DFT results

Formula & Space group & System & Method & Shortest Mo-Mo distance (among the unstrained crystal's neighbours, at the highest stress) [Å] & Longest Mo-Mo distance (among the unstrained crystal's neighbours, at the highest stress) [Å] \\
\hline
cubic Mo (molybdenum) & Im-3m, cubic & stretched along [100], otherwise unconstrained & r2SCAN & 2.79 & 3.55 \\